LiMg(SO4)F (P-1)
functional: r²SCAN shifted to the HSE06 gap
direct absorption onset at α = 1 μm⁻¹: 9.37 eV
calculated absorption onset relative to the band gap: 1.12 eV
direct absorption onset at α = 10 μm⁻¹: 10.10 eV
direct contribution to the absorption coefficient at 589 nm: 0.00 per μm
ideal PCE at 0.5 μm absorber thickness (direct transitions only): 0.0 %

SrAl2SnS6 (strontium aluminum tin sulfide) (C2/c)
functional: r²SCAN+rVV10
K/G: 2.13
P-wave velocity V_P: 5.24 km/s
shear-wave speed c_s: 2.82 km/s
mean sound velocity v_m: 3.14 km/s
Debye temperature θ_D: 332 K
κ_L,min: 0.76 W/m·K

Rb4CdSi2O7 (P-1)
functional: DFT-r2SCAN
electron mass 19° off the [111] direction: 0.50 m_0
electron mass 17° off the [1−11] direction: 0.57 m_0
electron mass 12° off the [10−1] direction: 0.62 m_0

PdIrO4 (I41md)
functional: DFT-r2SCAN
Pd 4d PDOS per atom integrated over occupied states: 8.0
occupied Pd 4d band center relative to the Fermi level: -4.31 eV
Ir 5d PDOS per atom integrated over occupied states: 6.5
occupied Ir 5d band center relative to the Fermi level: -4.14 eV
O 2p PDOS per atom integrated over occupied states: 4.8
occupied O 2p band center relative to the Fermi level: -4.85 eV

C14H9Cl2NO (P21)
functional: r²SCAN+rVV10
N 2p PDOS per atom integrated over occupied states: 3.4
nitrogen 2p band centre (filled states only, valence band top at zero): -5.94 eV
Cl 3p PDOS per atom integrated over occupied states: 5.0
chlorine 3p band centre (filled states only, valence band top at zero): -3.28 eV

Zr3SnO8 (I-42m)
functional: DFT-r2SCAN
Zr 4d PDOS per atom integrated over occupied states: 1.7
zirconium 4d band centre (filled states only, valence band top at zero): -2.97 eV
Sn 5s PDOS per atom integrated over occupied states: 0.6
tin 5s band centre (filled states only, valence band top at zero): -5.96 eV
Sn 5p PDOS per atom integrated over occupied states: 0.9
tin 5p band centre (filled states only, valence band top at zero): -3.69 eV

C12H14HgN6S2 (P-1)
functional: r²SCAN+rVV10
E above hull: 177 meV/atom
cohesive energy E_c: 4.64 eV per atom
mass density: 2.25 g/cc
ΔH_f (incl. SOC): -0.046 eV per atom

Sr-Ga-Al compound Sr3Ga3Al8 (Immm)
functional: DFT-r2SCAN
interband contribution to ε_2 at 0.5 eV: 93
interband contribution to ε_2 at 0.75 eV: 43
interband contribution to ε_2 at 1 eV: 35
interband contribution to ε_2 at 1.25 eV: 26
interband contribution to ε_2 at 1.5 eV: 26
interband contribution to ε_2 at 2 eV: 28

Sc2Ir6C (scandium iridium carbide) (Fm-3m)
functional: DFT-r2SCAN
interband contribution to ε_2 at 0.5 eV: 13
interband contribution to ε_2 at 0.75 eV: 27
interband contribution to ε_2 at 1 eV: 27
interband contribution to ε_2 at 1.25 eV: 28
interband contribution to ε_2 at 1.5 eV: 19
interband contribution to ε_2 at 2 eV: 21

Mg-Ga-Sn compound Mg4GaSn4 (I4/mmm), Mössbauer hyperfine parameters of 119Sn
functional: DFT-r2SCAN
Sn IS vs. CaSnO3 or SnO2: 2.59 mm/s
quadrupole splitting (QS) at the Sn site: -0.62 mm/s
principal EFG component V_zz at the Sn site: 7.02 ×10²¹ V/m²
(V_xx − V_yy)/V_zz at the Sn site: 0.59

YSn2Se4 (yttrium tin selenide) (Cmcm)
functional: r²SCAN+rVV10
ρλ figure of merit along the worst transport axis: 38.4 ×10⁻¹⁶ Ω m²

Rb2NpS4 (rubidium neptunium sulfide) (I4/mmm)
functional: r²SCAN+rVV10
electron effective mass m*: 5.10 m_0